Simulation summary

## YBiCr<sub>2</sub>O<sub>8</sub> (space group F222)
r²SCAN+U results
Curie temperature: 59 K
mean field temperature: 81 K
Curie Weiss temperature: 80 K
magnon bandwidth: 77 meV
spin wave stiffness: 159 meV Å²
exchange stiffness: 0.78 pJ/m

## Np<sub>2</sub>O<sub>5</sub>Cl<sub>4</sub> (space group P-1)
r²SCAN+rVV10 results
electrons per atom (filled shells, Np 6d): 1.8
band centre from the valence band top (filled shells, Np 6d): -3.47 eV
electrons per atom (filled shells, Np 5f): 3.7
band centre from the valence band top (filled shells, Np 5f): -2.35 eV
electrons per atom (filled shells, O 2p): 4.2
band centre from the valence band top (filled shells, O 2p): -3.11 eV